DFT results

PtTe<sub>2</sub>Ti<sub>6</sub> (P-62m) was studied in r2SCAN meta-GGA, where its absorptive part of the interband relative permittivity at 3 eV equals 19 and its absorptive part of the interband relative permittivity at 5 eV equals 7.9.
Ge<sub>2</sub>Pt<sub>4</sub>Y<sub>3</sub> (C2/m) was studied in r2SCAN meta-GGA, where its absorptive part of the interband relative permittivity at 0.5 eV equals 63, its absorptive part of the interband relative permittivity at 0.75 eV equals 52, its absorptive part of the interband relative permittivity at 1 eV equals 38, its absorptive part of the interband relative permittivity at 1.25 eV equals 32, its absorptive part of the interband relative permittivity at 1.5 eV equals 20 and its absorptive part of the interband relative permittivity at 2 eV equals 11.
Ag<sub>3</sub>Pt<sub>3</sub>Te<sub>8</sub> (R-3m) was studied in r²SCAN+rVV10, where its absorptive part of the interband relative permittivity at 3 eV equals 9.3 and its absorptive part of the interband relative permittivity at 5 eV equals 9.2.
Within r2SCAN meta-GGA, HfSn<sub>4</sub>Zr (Amm2) is found to have an absorptive part of the interband relative permittivity at 3 eV of 23 and an absorptive part of the interband relative permittivity at 5 eV of 13.
Within r2SCAN meta-GGA, CoSn<sub>4</sub> (P3<sub>1</sub>21) is found to have an absorptive part of the interband relative permittivity at 0.5 eV of 55, an absorptive part of the interband relative permittivity at 0.75 eV of 49, an absorptive part of the interband relative permittivity at 1 eV of 52, an absorptive part of the interband relative permittivity at 1.25 eV of 49, an absorptive part of the interband relative permittivity at 1.5 eV of 53 and an absorptive part of the interband relative permittivity at 2 eV of 45.
GeNi<sub>2</sub>Pt<sub>2</sub>Si (P4mm) was studied in r2SCAN meta-GGA, where its absorptive part of the interband relative permittivity at 0.5 eV equals 32, its absorptive part of the interband relative permittivity at 0.75 eV equals 26, its absorptive part of the interband relative permittivity at 1 eV equals 30, its absorptive part of the interband relative permittivity at 1.25 eV equals 33, its absorptive part of the interband relative permittivity at 1.5 eV equals 32 and its absorptive part of the interband relative permittivity at 2 eV equals 20.
Within r2SCAN meta-GGA, Al<sub>3</sub>Ga<sub>4</sub> (C2/m) is found to have an absorptive part of the interband relative permittivity at 0.5 eV of 204, an absorptive part of the interband relative permittivity at 0.75 eV of 165, an absorptive part of the interband relative permittivity at 1 eV of 111, an absorptive part of the interband relative permittivity at 1.25 eV of 70, an absorptive part of the interband relative permittivity at 1.5 eV of 47 and an absorptive part of the interband relative permittivity at 2 eV of 23.
AgGaZn<sub>4</sub> (F-43m) was studied in r2SCAN meta-GGA, where its absorptive part of the interband relative permittivity at 3 eV equals 9.7 and its absorptive part of the interband relative permittivity at 5 eV equals 2.6.
Within r2SCAN meta-GGA, Ir<sub>3</sub>NiZn<sub>4</sub> (I4/mmm) is found to have an absorptive part of the interband relative permittivity at 3 eV of 12 and an absorptive part of the interband relative permittivity at 5 eV of 5.4.
Within r2SCAN meta-GGA, Ge<sub>3</sub>Ni<sub>2</sub> (Pnma) is found to have an absorptive part of the interband relative permittivity at 3 eV of 23 and an absorptive part of the interband relative permittivity at 5 eV of 11.
Within r2SCAN meta-GGA, DyCuIn (P-62m) is found to have an absorptive part of the interband relative permittivity at 3 eV of 13 and an absorptive part of the interband relative permittivity at 5 eV of 6.4.
La4MgZn2 (R-3m) was studied in r2SCAN meta-GGA, where its absorptive part of the interband relative permittivity at 0.5 eV equals 84, its absorptive part of the interband relative permittivity at 0.75 eV equals 49, its absorptive part of the interband relative permittivity at 1 eV equals 28, its absorptive part of the interband relative permittivity at 1.25 eV equals 24, its absorptive part of the interband relative permittivity at 1.5 eV equals 25 and its absorptive part of the interband relative permittivity at 2 eV equals 22.
Within r2SCAN meta-GGA, Pd6CuSb2 (C2/m) is found to have an absorptive part of the interband relative permittivity at 3 eV of 9.8 and an absorptive part of the interband relative permittivity at 5 eV of 6.6.
IrRuSi<sub>2</sub>Sr (I-4m2) was studied in r2SCAN meta-GGA, where its absorptive part of the interband relative permittivity at 0.5 eV equals 22, its absorptive part of the interband relative permittivity at 0.75 eV equals 12, its absorptive part of the interband relative permittivity at 1 eV equals 9.6, its absorptive part of the interband relative permittivity at 1.25 eV equals 15, its absorptive part of the interband relative permittivity at 1.5 eV equals 17 and its absorptive part of the interband relative permittivity at 2 eV equals 14.
GeNTi<sub>6</sub> (R-3m) was studied in r2SCAN meta-GGA, where its absorptive part of the interband relative permittivity at 0.5 eV equals 37, its absorptive part of the interband relative permittivity at 0.75 eV equals 35, its absorptive part of the interband relative permittivity at 1 eV equals 32, its absorptive part of the interband relative permittivity at 1.25 eV equals 27, its absorptive part of the interband relative permittivity at 1.5 eV equals 27 and its absorptive part of the interband relative permittivity at 2 eV equals 31.
BaYMn2O5 (P4/nmm) was studied in r²SCAN+U, where its absorptive part of the interband relative permittivity at 3 eV equals 0.55 and its absorptive part of the interband relative permittivity at 5 eV equals 2.0.
NiAs-type CoS (P6<sub>3</sub>/mmc) was studied in r2SCAN meta-GGA, where its absorptive part of the interband relative permittivity at 3 eV equals 7.9 and its absorptive part of the interband relative permittivity at 5 eV equals 4.1.
Within r2SCAN meta-GGA, Cu<sub>3</sub>PtY<sub>3</sub> (Imm2) is found to have an absorptive part of the interband relative permittivity at 0.5 eV of 76, an absorptive part of the interband relative permittivity at 0.75 eV of 50, an absorptive part of the interband relative permittivity at 1 eV of 46, an absorptive part of the interband relative permittivity at 1.25 eV of 33, an absorptive part of the interband relative permittivity at 1.5 eV of 20 and an absorptive part of the interband relative permittivity at 2 eV of 9.9.
Within r2SCAN meta-GGA, Cu<sub>5</sub>Ni<sub>6</sub>Si (Cmmm) is found to have an absorptive part of the interband relative permittivity at 3 eV of 9.5 and an absorptive part of the interband relative permittivity at 5 eV of 5.8.
Ag<sub>6</sub>MgSc<sub>2</sub> (C2/m) was studied in r2SCAN meta-GGA, where its absorptive part of the interband relative permittivity at 3 eV equals 11 and its absorptive part of the interband relative permittivity at 5 eV equals 5.3.
Within r2SCAN meta-GGA, Bi<sub>2</sub>GeHf<sub>6</sub> (P-62m) is found to have an absorptive part of the interband relative permittivity at 3 eV of 8.2 and an absorptive part of the interband relative permittivity at 5 eV of 8.3.
CaTaAs2 (R-3m) was studied in r2SCAN meta-GGA, where its absorptive part of the interband relative permittivity at 0.5 eV equals 19, its absorptive part of the interband relative permittivity at 0.75 eV equals 19, its absorptive part of the interband relative permittivity at 1 eV equals 19, its absorptive part of the interband relative permittivity at 1.25 eV equals 15, its absorptive part of the interband relative permittivity at 1.5 eV equals 12 and its absorptive part of the interband relative permittivity at 2 eV equals 6.4.
Within r2SCAN meta-GGA, Cu14InGa (P4/mmm) is found to have an absorptive part of the interband relative permittivity at 3 eV of 8.8 and an absorptive part of the interband relative permittivity at 5 eV of 6.6.
Within r2SCAN meta-GGA, ZrIr3B4 (P63/m) is found to have an absorptive part of the interband relative permittivity at 3 eV of 18 and an absorptive part of the interband relative permittivity at 5 eV of 12.